Compound; Space group; Theory; Volume [Å³ per atom]
CsKCr2Te4; R-3m; r²SCAN; 31
CuMnSI; Cc; HSE; 26
CuZnFe₄O₈; R3m; r²SCAN; 10
Na2Eu2Ti3O10; I4/mmm; r²SCAN; 12
DyMn₆Al₆; Imm2; r²SCAN; 16
BaSrEr₂Se₃S₂; Cmc2₁; GGA-PBE; 28
Co₄Fe₅Ge₃O₁₆; Cm; r²SCAN; 10
CsRbCl₂; R-3m; r²SCAN; 39